First-principles data

[PET-MAD-S 1.6 (machine-learned potential)] ordered Mg0.5Cd0.25Zn0.25Se [No. 6], +1% uniaxial strain along [100]: lowest zone-center optical phonon frequency (negative if imaginary) = 46.58 cm^-1
[WC] ordered Si1.5Ge0.5C [No. 156], at 2 GPa: density of states within about 0.2 eV of the Fermi energy = 0.258 states/eV per atom
[PBE] O3SiSn [No. 221]: elastic stiffness coefficient c44 = 192.8 GPa, isotropic Poisson ratio (VRH) = 0.259, polycrystalline P-wave velocity = 7.527 km/s, isotropic aggregate VS = 4.293 km/s, Debye temperature from elastic wave velocities = 654.4 K
[MACE-MPA-0 (machine-learned potential)] ZrMoN2 [P-6m2], +0.5% biaxial strain in the (0001) plane: strain energy = 0.884 meV atom⁻¹, average in-plane normal stress (+ tensile, − compressive) = 2.497 GPa
[PBEsol] GeSi3 [P-6m2], +0.75% biaxial strain in the (11-20) plane: a = 3.890 Å, c lattice constant = 12.88 Å, D_calc = 3.104 g/cc, mean nearest-neighbour distance = 2.376 Å, min. Si–1NN distance = 2.371 Å, distance from silicon to the furthest atom in its first coordination sphere = 2.432 Å
[PBE] CuMgZn [No. 74], +1.2% uniaxial strain along [100]: calculated electronic band gap = 0.00 eV
[rigid-ion Morse (force field)] cubic BaTiO3 [Pm-3m], +2% uniaxial strain along [001]: strain energy = 1.988 meV atom⁻¹, uniaxial stress (+ tensile, − compressive) = 2.445 GPa
[PBE+D3(BJ)] VSnSe4 [P-3m1], -2.4% biaxial strain in the (0001) plane: lattice strain perpendicular to the (0001) planes = 2.707 %
[PBEsol] willemite-II N4Si3: static k value = 9.5 [observed: N4Si3 (amorphous): static permittivity = 7.5 (298 K)]
[r2SCAN] CdTi [No. 129]: D_calc = 7.068 g/cc, mean nearest-neighbour distance = 2.861 Å, a = 2.887 Å, c lattice constant = 9.035 Å, average Cd-site bond length (12 nearest neighbors) = 3.048 Å [observed: a = 2.904, c = 8.954 Å (B11)]
[AM05] GeHfNiSi [No. 31], +2.4% biaxial strain in the (010) plane, other dimensions held: density of states within about 0.2 eV of the Fermi energy = 0.389 states/eV per atom
[PBEsol] CeSn3 [No. 221] (remark: doubtful): mean carrier speed at the Fermi energy = 2.933 10⁵ m/s
[PBE] ordered Ta0.5Nb0.5C [No. 187]: compression modulus = 281 GPa
[SevenNet-l3i5 (machine-learned potential)] Rb2ZnPtCl6 [P-3m1]: lowest zone-center optical phonon frequency (negative if imaginary) = 24.58 cm^-1
[vdW-DF-cx] AlHf [No. 187], -2% uniaxial strain along [1-100]: calculated electronic band gap = 0.00 eV
[PET-OMat-S (machine-learned potential)] TlVCSn [P3m1]: lowest zone-center optical phonon frequency (negative if imaginary) = 32.19 cm^-1